Calculations on Ga4Al2N3AsP2 (R3) with WC (remark: doubtful: it includes the strain energy of another functional's geometry) yield an energy of mixing from Ga4Al2N3P3 and Ga4Al2N3As3 in the R3 structure of 1.917 meV/atom. With MS1, we obtain for Ga4Al2N3As2P (R3) (remark: doubtful: it includes the strain energy of another functional's geometry) an energy of mixing from Ga4Al2N3P3 and Ga4Al2N3As3 in the R3 structure of 2.878 meV/atom.